Computed values

Task: estimate the r2SCAN result for the (001) surface plane of Mg3MoN4 (No. 12) (12.1 Å thick film).
Answer: surface energy per unit area 1.1 J/m2

Task: estimate the r2SCAN result for the (100) surface of Zr4NiGa (I422) (6.7 Å film).
Answer: surface energy per unit area 1.9 J/m2

Task: estimate the PET-MAD-S 1.6 (machine-learned potential) result for the (001) surface plane of InZr2 (No. 12) (13.8 Å thick film).
Answer: surface energy per unit area 1.6 J/m2

Task: estimate the PBEsol result for the (110) surface plane of MoNb2Ti (No. 216) (9.1 Å thick film).
Answer: surface energy per unit area 2.3 J/m2